Calculated properties

1. Ti$_2$PdGe$_2$ (#127): DFT-PBEsol N(E) within ~0.4 eV of E$_F$ 0.682 states/eV per atom
2. AlIn$_2$N$_2$As (#156), neutral point defect H$_\text{i}$, 24-atom cell, μ$_i$ = μ$_i$(pure element): DFT (LDA) (remark: doubtful: it includes the strain energy of another functional's geometry) E$_f$ 0.3 eV
3. (001) CuPt$_2$ surface (#63), film 9.7 angstroms in thickness: DFT-PBEsol N(E) within ~0.2 eV of E$_F$ 1.071 states/eV per atom
4. (100) Cu$_2$Y$_2$O$_5$ surface (#12), film 22.9 angstroms in thickness: DFT-PBEsol N(E) within ~0.2 eV of E$_F$ 0.305 states/eV per atom